Computed values

r2SCAN+rVV10 predicts that C8H17B10NO in P21 has a compression modulus of 11 GPa. r2SCAN+rVV10 gives triclinic (H₃O)VF₆ in P-1 a modulus of the oxygen nuclear quadrupole coupling e²Qq/h of 9.31 MHz and a highest ν_NQR(O) of 2.79 MHz. DFT (r2SCAN) predicts that orthorhombic LaGeF in Cmcm has a compression modulus of 88 GPa. r2SCAN+rVV10 gives triclinic C₃₂H₃₀Si₂ in P-1 an average Bader charge of Si of 2.96 e, an average Bader charge of C of -0.22 e and an average Bader charge of H of 0.03 e. DFT (r2SCAN) gives Ca3Mg2Pt3In in Amm2 an unscreened Drude plasma energy of 4.25 eV, a minimum principal-axis bare plasma energy ħω_p,min of 3.82 eV, a ħω of the lowest plasmon of 10.29 eV, a −Re(ε)/Im(ε) at a wavelength of 633 nm of 0.58, a total solar absorptance of an opaque surface of 37 % and a VLT (10 nm film) of 34 %. r2SCAN+U predicts that rhombohedral MgNi₂IrO₆ in R3 has a magnetization M of 0.10 μB per atom. DFT (r2SCAN) predicts that tetragonal CrPt₄Cu₃ in I4/mmm has a shear modulus G of 74.5 GPa, a Young modulus of 200 GPa, a negative ratio of transverse to axial strain of 0.34, a density ρ of 15.5 g/cm³, a hydrostatic bulk modulus of 209 GPa and a universal anisotropy of 0.88. r2SCAN+rVV10 predicts that C4H4ClCuN2S in P-1 has a me* of 6.00 mₑ. r2SCAN+U shifted to the HSE06 gap predicts that orthorhombic CoCrF₅ in Immm has a refractive index na at 589 nm of 1.55, an index of refraction along b at a wavelength of 589 nm of 1.55 and a c-axis refractive index at 589 nm of 1.59. r2SCAN+U predicts that monoclinic CsMo₂O₂(PO₄)(P₂O₇) in P2/c has a compression modulus of 26 GPa. DFT (r2SCAN) gives tetragonal Sr₂Au₄Al₃Sn in P-4m2 a gold 5d occupation number per atom of 9.6, a barycentre of the filled part of the Au 5d band referenced to the Fermi energy of -5.33 eV, an aluminum 3p occupation number per atom of 2.5, a barycentre of the filled part of the Al 3p band referenced to the Fermi energy of -3.06 eV, a tin 5s occupation number per atom of 1.5 and a barycentre of the filled part of the Sn 5s band referenced to the Fermi energy of -7.70 eV. DFT (r2SCAN) predicts that tetragonal HfZr₂Ir in I-42m has a Zr–Ir nearest-neighbor distance of 2.74 angstrom and a Hf–Ir nearest-neighbor distance of 2.76 angstrom. r2SCAN+rVV10 shifted to the HSE06 gap gives monoclinic C₂₀H₈Br₂O₂ in P2₁/c a long-wavelength refractive index of 2.08, an electronic dielectric constant of 4.31, a RI at 589 nm of 2.17, a long-wavelength Δn of 0.803, an optical birefringence at 589 nm of 0.972 and a direct absorption edge (α = 1 μm⁻¹) of 1.85 eV. DFT (r2SCAN) gives orthorhombic Sr₂SnS₃F₂ in Pnma a shear modulus G of 28.9 GPa, a Young modulus of 72.7 GPa, a negative ratio of transverse to axial strain of 0.26, a density ρ of 4.22 g/cm³, a hydrostatic bulk modulus of 49.7 GPa and a universal anisotropy of 0.17. r2SCAN+rVV10 gives tetragonal Tl₉SmTe₆ in I4/m a thallium 6s occupation number per atom of 1.8, a band center ε_6s − E_VBM of occupied Tl states of -5.18 eV, a thallium 6p occupation number per atom of 1.2, a samarium 5d occupation number per atom of 1.9, a tellurium 5s occupation number per atom of 1.7 and a band center ε_5s − E_VBM of occupied Te states of -10.66 eV. r2SCAN+rVV10 predicts that rhombohedral NaPuTe₂ in R-3m has an on-site magnetic moment m_Pu of 4.96 Bohr magnetons and an on-site magnetic moment m_Te of -0.08 Bohr magnetons.